r²SCAN gives tetragonal V$_{3}$AuCu (I4mm) a resistivity at 300 K of 51.9 μΩ cm. r²SCAN gives rhombohedral Ba$_{2}$PtSi (R3m) a resistivity at 300 K of 71.4 μΩ cm. GGA-PBEsol gives rhombohedral Hf$_{2}$Ti$_{3}$Rh (R$\bar{3}$m) a resistivity at 300 K of 72.6 μΩ cm. GGA-PBEsol predicts that hexagonal molybdenum mononitride (P6$_{3}$/mmc) has a resistivity at 300 K of 15.0 μΩ cm. r²SCAN gives Cu2STe (P-4m2) (+1.6% biaxial strain in the (100) plane) a resistivity at 300 K of 25.2 μΩ cm. GGA-PBEsol predicts that orthorhombic Zr$_{3}$B$_{4}$ (Immm) has a resistivity at 300 K of 17.1 μΩ cm. GGA-PBEsol gives trigonal Ge$_{3}$C (P3m1) (-0.8% isotropic strain within the (10$\bar{1}$0) plane) a resistivity at 300 K of 51.8 μΩ cm. r²SCAN gives tetragonal Ti$_{5}$Ir$_{3}$ (P4/mmm) a resistivity at 300 K of 47.7 μΩ cm.